DFT results

β-cobalt(II) pyroarsenate; r²SCAN+U; effective mass of electrons: 0.39 m_0
In5Sc4Y (P4/mmm); r2SCAN; Y 4d electron count per atom (filled states): 2.2; normalized first moment of the occupied Y 4d projected density of states about EF: -1.84 eV; Sc 3d electron count per atom (filled states): 1.9; normalized first moment of the occupied Sc 3d projected density of states about EF: -1.47 eV; In 5s electron count per atom (filled states): 1.2; normalized first moment of the occupied In 5s projected density of states about EF: -5.91 eV
Th2Ga (I4/mcm); r2SCAN; electric field gradient Vzz at Th: -46.5 ×10²¹ V/m²; η of the EFG at Th: 0.19; modulus of the thorium nuclear quadrupole coupling e²Qq/h: 3500 MHz; highest NQR transition frequency for Th: 1042 MHz; electric field gradient Vzz at Ga: 6.47 ×10²¹ V/m²; η of the EFG at Ga: 0.00
IrRhFeSc (F-43m); r2SCAN; 3d-projected local density of states at the Fermi level per eV per scandium atom: 0.23; 3d-projected local density of states at the Fermi level per eV per iron atom: 0.61; 4d-projected local density of states at the Fermi level per eV per rhodium atom: 0.28; 5d-projected local density of states at the Fermi level per eV per iridium atom: 0.082
Bi2ZnO6 (P-31m); r²SCAN + spin-orbit coupling; spin splitting of the valence band: 0.00 meV; coefficient α of the SOC-induced valence-band spin splitting: 0.00 eV Å; conduction band spin-splitting energy: 0.00 meV; spin-splitting strength α in the conduction band: 0.00 eV Å
Cd2NaK3F9 (P-3m1); HSE06; theoretical band-gap energy: 0.00 eV
Al2IrMg (Cmcm); r2SCAN; 5d-projected local density of states at the Fermi level per eV per iridium atom: 0.34; 3p-projected local density of states at the Fermi level per eV per aluminum atom: 0.41
BaBi4O6Cl2 (I4/mmm); r²SCAN+rVV10; mean Bader basin volume V_Bader of Ba: 23.1 Å³; mean Bader basin volume V_Bader of Bi: 20.6 Å³; mean Bader basin volume V_Bader of O: 13.8 Å³; mean Bader basin volume V_Bader of Cl: 27.4 Å³
GaCr5 (Cmmm); r2SCAN; interband part of Im ε(ω) at a photon energy of 0.5 eV: 14; interband part of Im ε(ω) at a photon energy of 0.75 eV: 23; interband part of Im ε(ω) at a photon energy of 1 eV: 29; interband part of Im ε(ω) at a photon energy of 1.25 eV: 39; interband part of Im ε(ω) at a photon energy of 1.5 eV: 32; interband part of Im ε(ω) at a photon energy of 2 eV: 20
BiTmSr2O6 (R-3); r2SCAN; Bi–O nearest-neighbor distance: 2.09 Å; Tm–O nearest-neighbor distance: 2.19 Å; Sr–O nearest-neighbor distance: 2.51 Å
Sc6As5Se (C2/m); r2SCAN; volume per atom: 20.5 Å³/atom
RhNiNb (Amm2); r2SCAN (remark: metallic, and in good metals electrons carry most of the heat); bulk-to-shear modulus ratio: 3.61; longitudinal speed of sound: 5.60 km s⁻¹; transverse sound velocity: 2.52 km s⁻¹; average elastic wave velocity vm: 2.84 km s⁻¹; Debye temperature TD: 350 K; glass limit of κ_lat: 1.0 W/(m K)
VPt2Se3 (P21/m); r²SCAN+rVV10; volume per atom: 20.9 Å³/atom
Al7Cu5Ca (Imm2); r2SCAN (remark: metallic, and in good metals electrons carry most of the heat); bulk-to-shear modulus ratio: 1.40; longitudinal speed of sound: 6.70 km s⁻¹; transverse sound velocity: 4.05 km s⁻¹; average elastic wave velocity vm: 4.47 km s⁻¹; Debye temperature TD: 543 K; glass limit of κ_lat: 1.4 W/(m K)
MnCrTaTi (F-43m); r2SCAN; reflectivity (450 nm): 55 %; reflectivity (550 nm): 54 %; reflectivity (633 nm): 50 %; reflectivity (650 nm): 49 %
IrRhGe2 (Pmn21); r2SCAN; average Bader charge of Rh: -0.37 e; average Bader charge of Ir: -0.67 e; average Bader charge of Ge: 0.52 e